Crystal, Symmetry, System, Functional, Remark, Result
TiVS3 (100), P21/m, 11.4-Å-thick slab, GGA-PBEsol, -, electronic density of states near the Fermi level (within about 0.2 eV) 0.601 states/eV per atom; spin polarization near the Fermi level 14.72 %; highest spin magnetic moment among all atomic sites 0.881 μB
GeSbTe3, -, "substitutional phosphorus on the antimony site in a sheet, 1 out of 8", vdW-DF-cx, -, electronic density of states near the Fermi level (within about 0.4 eV) 0.507 states/eV per atom
Cs2SnZn2Te4, C2/m, "(010) surface, 9.0 Å film", HSE06 hybrid DFT, -, specific surface energy 0.2 J/m²
Rb2SiS3, C2/m, "substitutional cesium on the rubidium site (5-fold site), 1 out of 12", HSE06 hybrid DFT, -, calculated largest eigenvalue gap in the neighborhood of the Fermi level 3.946 eV; calculated E_gap (HOMO-LUMO) 3.946 eV
InS, Pnnm, "Y substituting for In, 1 in 16", SOGGA11, doubtful: it includes the strain energy of another functional's geometry, energy of substitution -3.1 eV
MgNi2Si2, I4/mmm, "(100) surface, 11.4 Å film", r2SCAN meta-GGA, -, electronic density of states near the Fermi level (within about 0.2 eV) 0.436 states/eV per atom
stannite copper cadmium tin selenide, I-42m, "substitutional tungsten on the copper site, 1 out of 8", GAM, doubtful: it includes the strain energy of another functional's geometry, energy of substitution 3.6 eV
YMnFeSi2 (100), I-4m2, 7.7-Å-thick slab, r2SCAN meta-GGA, doubtful, vacuum work function 4.2 eV
ScV3B8, P6/mmm, "neutral boron vacancy (site 1 of 2), vs. pure elements, 48 atoms/cell", r²SCAN+D3(BJ)-ATM, -, formation enthalpy 2.6 eV
NiCuC4N4, -, sheet, N12-SX, -, electron affinity 3.1 eV
Ti6C2N, P42/mnm, "(101) surface, 8.7 Å film", MS-PBEl, -, electronic density of states near the Fermi level (within about 0.2 eV) 0.670 states/eV per atom
Cs2K2OsO4 (010), C2/m, 12.8-Å-thick slab, GGA-PBEsol, -, ionization energy 2.4 eV
silver(II) sulfate (AgSO4), I-4, -, DFT-LDA, -, elastic tensor component C33 30.38 GPa; elastic tensor component C44 20.88 GPa; ν_VRH 0.241; longitudinal acoustic velocity (polycrystalline average) 3.759 km s⁻¹; transverse sound velocity vt of the polycrystalline aggregate 2.195 km s⁻¹; ΘD (elastic) 309.9 K
InTaOBr4, C2, "sheet, 4 monolayers", TASK, -, ionization energy 6.4 eV
La5CoSn, P4/mmm, -, BEEF-vdW, -, electronic density of states near the Fermi level (within about 0.4 eV) 1.293 states/eV per atom
CaCu2O3, Pmmn, "substitutional nickel on the copper site, 1 out of 16", r2SCAN meta-GGA, "doubtful: the run may have ended in a false, metastable or unconverged electronic or spin state", electronic density of states near the Fermi level (within about 0.4 eV) 0.190 states/eV per atom; spin polarization near the Fermi level -12.17 %; net magnetic moment of the simulation cell (spin only) 0.835 μB; highest spin magnetic moment among all atomic sites 0.515 μB